Li4H3I [Pm-3m] by vdW-DF-cx (remark: doubtful: the cell and its end members may not have kept one structure) → ΔE_mix vs. Fm-3m LiH and Fm-3m LiI 348.6 meV per atom
Li4HI3 [Pm-3m] by PET-OMAD-S (machine-learned potential) (remark: doubtful: the cell and its end members may not have kept one structure) → ΔE_mix vs. Fm-3m LiH and Fm-3m LiI 163.8 meV per atom